Computed values

| crystal | case | functional | remark | isotropic ¹⁹F hyperfine coupling a [MHz] | axial ¹⁹F hyperfine coupling b (A∥ = a + 2b) [MHz] |
|---|---|---|---|---|---|
| alpha-aluminum oxide | F_O-F_O pair, charge +1, spin 1/2, about C2 symmetry, nucleus: F with 2 Al at 1.80 to 1.86 Å, part of the defect, 2.38 Å from the atom with the most spin, mean of 2 alike | r²SCAN on HSE06 geometries | this charge is never the stable one; in a test radical the isotropic part was over 25% off the all-electron value | 1429 | 106 |
| zircon (ZrSiO4) | F_O-Y_Zr pair, charge +1, spin 1/2, about C1 symmetry, nucleus: F with 1 Si at 1.66 Å, 1 Y at 2.34 Å and 1 Zr at 2.57 Å, part of the defect, 3.02 Å from the atom with the most spin | PBEsol on HSE06 geometries | in a test radical the isotropic part was over 25% off the all-electron value | -2.12 | 3.08 |